Computed values

Task: estimate the rev-vdW-DF2 result for the band of the Si-O stretch of OH bonded to Si (the lower in wavenumber of 2 such; 2 modes per cell) at the reacting site after the step O-H* + Si(nPr)(OMe)3 → O-Si(OMe)3* + C3H8 on SiO2 (amorphous, surface OH: 4.1 nm⁻²) (cell area 1.5 nm²) (remark: not checked against measurements; one small patch, and a learned potential made the glass; the product may have lower forms).
Answer: IR intensity per cell with the field normal to the surface 52 km/mol